Computed values

* Cu$_{2}$WO$_{6}$ (Pbcn): r²SCAN energy of formation -1.26 eV per atom